DFT results

- orthorhombic Y3SiTe2 (Immm, orthorhombic), (1 0 5) surface plane: r2SCAN+rVV10 work function 3.30 eV
- Er4AgAl12 (Im-3m), (111) surface: r2SCAN work function 4.25 eV